bare GaAs (110) substrate, surface As atom (bonded to 2 Ga, and to O of the adsorbate; 0.2 Å above the adsorbate-free surface's top heavy atom) beside intact adsorbed RuO4, adsorption density 0.74 nm⁻² by HSE06 ΔSCF on r2SCAN+rVV10 geometries (remark: its lab check passed, but had no case like this; partly dissociated, with a bond stretched by over 18%; a bond of the surface opens) -> core-level As 3d5/2 binding-energy shift (relative to the substrate's own line) 0.51 eV
bare In0.5Ga0.5As (110) substrate, surface As atom (bonded to Ga, and to O and Ru of the adsorbate; 1.5 Å above the adsorbate-free surface's top heavy atom) beside intact adsorbed RuO4, adsorption density 0.69 nm⁻² by PBEsol ΔSCF on r2SCAN+rVV10 geometries (remark: its lab check passed, but had no case like this; the alloy is an ordered stand-in; a bond of the surface opens; less sure, as electrons probably drifted into a level that the hole pulls down) -> core-level As 3d5/2 binding-energy shift (relative to the substrate's own line) 1.14 eV